{"compound": "reduced-density amorphous InGaZnO₄ (ρ = 4.75 g cm⁻³)", "system": "O atom (of a hydroxyl; neighbours In at 2.18 Å (which has 5 O), In at 2.20 Å (6 O); H at 0.970 Å; 0.97 Å from the defect) at interstitial H (charge +1; as a hydroxyl; nearest metals In at 2.6 Å, In at 2.6 Å, Ga at 2.8 Å, Zn at 3.4 Å and In at 3.5 Å)", "method": "r2SCAN with half a core hole", "remark": "such values missed their lab check; a learned potential made the glass", "O K-edge absorption onset shift relative to the same atom without the defect [eV]": 2.77, "defect-induced shift of the same atom's O K-edge absorption centroid [eV]": 2.06}